{"compound": "Be2PdBr6", "space_group": "C2/m", "system": "scheme: MBD-FI, parts: chains", "method": "HSE06+TS", "binding energy between chains from HSE06 with Tkatchenko–Scheffler dispersion [meV/Å]": 83}
{"compound": "AuPS4", "space_group": "P-1", "system": "scheme: MBD-FI, parts: chains", "method": "HSE06+TS", "binding energy between chains from HSE06 with Tkatchenko–Scheffler dispersion [meV/Å]": 80}